Crystal; Case; Theory; Remark; Result
H2S adsorbed on a free monolayer of MoS2, with one top S in 16 missing; coverage 0.72 per nm², intact; r2SCAN+rVV10; -; "shortest bond from adsorbate S to surface Mo 2.43 Å; largest change in S-H bond length on adsorption 0.050 Å"
BuSH adsorbed on bare β-Mo2N(001); adsorbed as the whole molecule, 0.69 per square nanometre; vdW-DF2; "the surface is metastable, as it has a lower form; at best metastable, as a reacted form is lower in r2SCAN+rVV10"; shortest bond from adsorbate S to surface Mo 2.61 Å
MeSH adsorbed on bare Mo(110); coverage 0.89 per nm², intact; r2SCAN+rVV10; at best metastable, as a reacted form is lower in r2SCAN+rVV10; "shortest bond from adsorbate S to surface Mo 2.43 Å; largest change in S-H bond length on adsorption 0.019 Å; largest change in S-C bond length on adsorption 0.014 Å; largest change in C-H bond length on adsorption 0.004 Å"